Calculations on gaseous Ge(allyl)Cl3 (name: (allyl)trichlorogermane) with binary-encounter-Bethe (BEB) theory on Hartree-Fock orbitals with an ωB97M-V threshold (remark: not checked against measurements) yield a maximum total electron ionization cross section σ_max of 18.5 Å² and an electron ionization (EI) cross-section peak energy of 72 eV.
Calculations on the Cl-loss channel forming PbCl⁻ in DEA to gaseous PbCl2 with CCSD(T)//ωB97X-D3(BJ) (remark: not checked against measurements) yield a thermochemical reaction threshold ΔE(0 K) of 2.12 eV.
Calculations on the splitting of a free ScI2 molecule into neutral ScI and I fragments with PBE0-D3(BJ)//ωB97X-D3(BJ) (remark: not checked against measurements; a ground state's spin is unsure) yield an energy required to break the bond at T = 0 K of 3.62 eV.
Calculations on V_O defect in amorphous In-Ga-Zn oxide, In/Ga/Zn = 1/1/4 (156-atom cell, configuration 3) with HSE06 + transition-state theory with r2SCAN prefactors (remark: a learned potential made the glass; not checked against measurements; the highest saddle's energy is only estimated) yield a log10 D (cm²/s) at 100 °C, E_F at the CBM, with trapping in charge state 0 of -20.8, a log10 D (cm²/s) at 200 °C, E_F at the CBM, with trapping in charge state 0 of -16.7, a log10 D (cm²/s) at 300 °C, E_F at the CBM, with trapping in charge state 0 of -14.1 and a log10 D (cm²/s) at 400 °C, E_F at the CBM, with trapping in charge state 0 of -12.2.
Calculations on gaseous Ti(OiPr)2⁻ (doublet, anion of: diisopropoxotitanium) with ωB97X-D3(BJ) yield a zero point energy (ZPE) of 5.312 eV.
With LAK on r2SCAN geometries, we obtain for an O atom (bonded to 3 In and 1 Zn; 2.52 Å from the defect) at an O vacancy holding one H (charge +1; as H on metal; the missing O was bonded to 1 In and 2 Zn; nearest metals Zn at 2.0 Å, Zn at 2.2 Å, In at 2.5 Å, Zn at 3.0 Å and In at 3.1 Å) in amorphous In-Ga-Zn-O (In:Ga:Zn = 2:1:3) (remark: such values missed their lab check; a learned potential made the glass; the sign means little, as η is near 1) a ¹⁷O NMR quadrupolar coupling parameter C_Q of -1.68 MHz.
Calculations on the gas-phase ion-pair formation e⁻ + Zn(NH2)2 → Zn(NH2)⁺ + NH2⁻ + e⁻ with CCSD(T)//ωB97X-D3(BJ) (remark: not checked against measurements) yield a thermochemical reaction threshold ΔE(0 K) of 10.98 eV.
Calculations on the step edge parallel to [1-11] between (110) terraces of molybdenum disilicide (MoSi2) (C11b structure, unreconstructed, one layer high, from the vicinal (4 3 -1) surface with terraces 13.7 Å wide, lowest-energy edge termination in PBEsol at midway chemical potentials, whose least coordinated atom is Si with 5 neighbours, stoichiometric, mean over the Si atoms with 8 neighbours within 3.13 Å) with DFT (PBEsol) yield an outward relaxation perpendicular to the vicinal surface relative to the bulk-terminated position of -0.02 Å and an average bond length change relative to bulk of -0.3 %.
Calculations on the gas-phase dissociative ionization e⁻ + ZnEt(SH) → Zn(SH) + C2H5⁺ + 2 e⁻ with B2GP-PLYP-D3(BJ)//ωB97X-D3(BJ) (remark: not checked against measurements) yield a thermochemical reaction threshold ΔE(0 K) of 10.90 eV.
Calculations on P on N's site next to interstitial H in wurtzite GaN [P63mc] (charge 0, spin 1/2, about Cs symmetry, nucleus: Ga with 4 N at 1.91 to 1.96 Å, 4.21 Å from the atom with the most spin, mean of 2 alike) with HSE06 hybrid DFT (remark: this charge is never the stable one) yield a ⁶⁹Ga quadrupole coupling constant of 6.46 MHz, an EFG asymmetry (V_xx − V_yy)/V_zz of 0.48, a local spin population from Voronoi analysis of 0.005 electrons, a N_s↑ − N_s↓ in the atom's PAW sphere of 0.002 electrons, a spin-up minus spin-down p occupation in the atom's PAW sphere of 0.003 electrons and a d-orbital spin population in the atom's PAW sphere of 0.001 electrons.
Calculations on the reaction O-H* + Ta(NtBu)(NMe2)3 → O-Ta(NHtBu)(NMe2)3* (Ta(NtBu)(NMe2)3 = (tert-butylimido)tris(dimethylamido)tantalum) on methylated amorphous SiO2 with 2.8 Si-CH3/nm² and 1.4 OH/nm² (model of SiOCH) (cell footprint 1.45 nm²) with rev-vdW-DF2//r2SCAN+rVV10 (remark: r2SCAN+rVV10 missed its lab check on barriers; one patch of a glass that a learned potential made; the slab may have a lower form) yield a ΔE‡ (from the adsorbed state) of 0.18 eV and an apparent barrier (transition state vs. separated reactants) of -0.72 eV.
With PBEsol ΔSCF on r2SCAN+rVV10 geometries, we obtain for a B atom (bonded to 3 Cl, and to O of the surface) of intact adsorbed BCl3 on hydroxylated m-HfO2(-111) slab with 2.3 singly coordinated and 2.3 bridge-bonded OH groups per nm² of surface (adsorbed at a surface density of 0.76 × 10¹⁴ per cm²) (remark: its lab check passed, but had no case like this; a bond of the surface opens) a B 1s binding energy (referenced to the vacuum level of the adsorbate-free surface, calibrated to one measured line) of 197.86 eV.
With r2SCAN meta-GGA, we obtain for Cu(i) migration in tetragonal Ta4N3 [I4/mmm, #139] (chemically ordered alloy) a Q_B(Cu, TS) from Bader charge analysis of -0.85 e, a magnetic moment of Cu at the transition state of 0.0 μ_B, a relaxation volume ΔV_rel at the transition state of 15.7 Å^3, a d_min(Cu-Ta) at the TS of 2.16 Å and a d_min(Cu-N) at the TS of 2.72 Å.
Calculations on GaN (P63mc) with S on 1.39% of the N sites (6.1×10²⁰ cm⁻³) (periodic array of neutral dopants, at the undoped r2SCAN lattice, no spin-orbit coupling) with LAK on r2SCAN geometries (remark: not checked against measurements) yield an E_F relative to the CB edge (undoped host, rigid bands, equal number of added electrons) of 0.929 eV and a rigid-band density of states at the Fermi level of the undoped host at the same electron concentration of 1.3e+21 per eV per cm³.
Calculations on a Si dangling bond (backed by three Si, a model of the Pb1 centre) near the interface of interface between SiO2 and Si(001) in model 2 (1.1 Å into the Si from interface 2, total charge -1, reaction: Si-H → H in one of that atom's back bonds) with HSE06 hybrid DFT (remark: one path at one site in one model; the bonds that change differ from those named; this method missed its lab check) yield an energy of the final state relative to the neutral passivated site alone and an electron at the conduction edge of Si of 1.80 eV.
With RPBE ΔSCF on r2SCAN+rVV10 geometries, we obtain for an O atom (bonded to O, and to 2 Ir of the surface) of intact adsorbed O2 on Ir(111) with a quarter monolayer of O adsorbed at fcc hollows in a (2×2) pattern (adsorbed at a surface density of 0.98 × 10¹⁴ per cm²) an E_B(O 1s) (E_F = 0, calibrated to one experimental line) of 531.37 eV.
Calculations on polar orthorhombic (Pca21) HfO2 with La on 3.12% of the cation sites, Gd on 3.12% of the cation sites and compensating vacancies on 1.56% of the O sites (stress-free, one quasi-random Hf30LaGdO63 cell, uniform polarization reversal through the tetragonal structure) with DFT-LDA (remark: the same calculation in r2SCAN+rVV10 missed its lab check; the tetragonal structure is distorted; real films switch at far lower fields) yield an intrinsic E_c from the steepest slope of the path (forward) of 17.5 MV/cm and an E_c (intrinsic, max. path slope, backward) of 12.3 MV/cm.
Calculations on wurtzite AlN co-doped with Zn (8.33% of cation sites) and Ti (8.33% of cation sites) ((0001) film, biaxial strain ε = -1%, one Al40Zn4Ti4N48 quasirandom cell, no domain walls) with r2SCAN meta-GGA (remark: not checked against measurements) yield a 33 component of the piezoelectric stress tensor e of 1.45 C m⁻², a 31 component of the piezoelectric stress tensor e of -0.63 C m⁻², a 15 component of the piezoelectric stress tensor e of -0.32 C m⁻² and a piezoelectric stress constant e31,f of a clamped thin film of -1.10 C m⁻².
With r2SCAN meta-GGA, we obtain for an O atom (bonded to 2 Ga and 1 Zn; to 2 Ga and 2 Zn without the defect; 2.52 Å from the defect) at interstitial H (charge +1; as a hydroxyl; nearest metals Ga at 2.5 Å, Ga at 2.5 Å, Zn at 2.5 Å, Zn at 2.5 Å and Ga at 2.6 Å) in a-GaZnO (Ga:Zn = 5:1) (remark: not checked against measurements; a learned potential made the glass; includes a lasting rearrangement of the glass; without the cell's charged background, about 0.2 eV higher per unit of positive charge; with the core hole its sign may differ) an initial-state O 1s core-level binding energy shift relative to the O average in the defect-free film of 0.08 eV and an initial-state O 1s core-level shift (CLS) from the same atom's binding energy in the pristine structure of -0.29 eV.
Calculations on inward diffusion of F at the Si-terminated Mo3Si(110) surface (1.5 F atoms/nm², from its most stable site up to 2.15 Å deep to that 2.15 to 4.3 Å deep) with RPBE + harmonic transition-state theory on rescaled rev-vdW-DF2 geometries and vibrations (remark: not checked against measurements) yield a log₁₀[k(200 °C)/s⁻¹] of 6.8, a log₁₀[k(300 °C)/s⁻¹] of 7.8 and a log₁₀[k(400 °C)/s⁻¹] of 8.5.
With rev-vdW-DF2, we obtain for CN/Ru(10-15) (1.35 nm² of surface per periodic cell) (remark: the surface itself rearranges) a Φ at 11.8 adsorbates per nm² of 8.28 eV, a mean net charge per adsorbate from Bader analysis, coverage 11.8 per nm² of -0.64 e, a Φ at 14.8 adsorbates per nm² of 8.33 eV, a mean net charge per adsorbate from Bader analysis, coverage 14.8 per nm² of -0.58 e, a Φ at 15.5 adsorbates per nm² of 8.63 eV and a mean net charge per adsorbate from Bader analysis, coverage 15.5 per nm² of -0.58 e.
With B2GP-PLYP-D3(BJ)//ωB97X-D3(BJ), we obtain for F⁻ formation from gaseous MoFCl5 by electron-induced ion-pair dissociation, leaving MoCl5⁺ (remark: not checked against measurements) a thermochemical reaction threshold ΔE(0 K) of 8.52 eV.
Calculations on germanium (space group Fd-3m) with a substitutional arsenic concentration of 1.4×10²¹ atoms/cm³ (3.12 at.%) (neutral dopants arranged periodically, fixed undoped r2SCAN cell, without spin-orbit interaction, E_c evaluated at L) with HSE06 on r2SCAN geometries (remark: not checked against measurements; the band edge that is followed isn't the host's outermost in this method) yield a calculated host bandgap before doping of 0.733 eV.
With r2SCAN meta-GGA, we obtain for an O atom (bonded to 1 In and 3 Zn; 2.93 Å from the defect) (the lower in shift of 2 such) at an O vacancy holding one H (charge -1; as H on metal; the missing O was bonded to 1 In and 3 Zn; nearest metals In at 1.9 Å, Zn at 1.9 Å, Zn at 2.3 Å, Zn at 2.4 Å and Zn at 3.6 Å) in amorphous In-Zn oxide (In:Zn = 1:2) (remark: not checked against measurements; a learned potential made the glass; it may ionize in a larger cell; metals trap two of the electrons, and in HSE06 such forms are almost never as stable as charge +1; without the cell's charged background, about 0.2 eV higher per unit of positive charge; with the core hole its sign may differ) an initial-state O 1s core-level binding energy shift relative to the O average in the defect-free film of 0.14 eV and an initial-state O 1s core-level shift (CLS) from the same atom's binding energy in the pristine structure of 0.12 eV.